Computed values

## SiH2(NEt2)2 adsorbed on Si(100)-(2×1), with one OH and one H on each dimer, and every OH on the same side of the row, coverage 0.42 per nm², intact
HSE06-D3//r2SCAN+rVV10 results
remark: not checked against measurements
adsorption energy (negative if bound): -0.82 eV

## SiMe4 adsorbed on α-cristobalite SiO2(101) with 2.4 OSiMe3 and 2.4 OH per nm², associative (non-dissociative) adsorption at 0.61 nm⁻²
r2SCAN+rVV10 results
remark: not checked against measurements; distant slab atoms move, so it may depend on the cell's size; one of several forms of this termination
adsorption energy (negative if bound): -0.35 eV

## fluorinated α-Al2O3(0001) (15.3 bridging F/nm²) with adsorbed C2H4, associative (non-dissociative) adsorption at 0.73 nm⁻²
rev-vdW-DF2//r2SCAN+rVV10 results
remark: not checked against measurements
adsorption energy (negative if bound): -0.15 eV